Simulation summary

compound & case & theory & remark & standard deviation over sites of the vertical level above valence band (charge +1 to 0) [eV] \\
\hline
SiN$_{1.333}$ glass & fluorine at the nitrogen position & hybrid DFT (HSE06) & this method missed its lab check in oxides; a learned potential made the glass; only 2 of 6 sites gave a value & 1.50 \\